DFT results

Formula; Space group; Method; Result
diaspore (AlO(OH)); -; r2SCAN; magnetic moment per atom 0.00 Bohr magnetons per atom
BeCoO2 (beryllium cobalt oxide); Pna21; r2SCAN+U; "current spin polarization along the optimal direction 0.0 %; max. AM spin splitting 0.00 eV; average altermagnetic spin splitting 0.000 eV; energy gain of the most stable altermagnetic configuration over the lowest non-altermagnetic one -2.5 meV per magnetic atom"
NaSrN (sodium strontium nitride); P4/nmm; r2SCAN; volume 17.1 A^3/atom
KScW2O8 (potassium scandium tungsten oxide); P2/c; r2SCAN; formation energy from the elements -2.70 eV atom⁻¹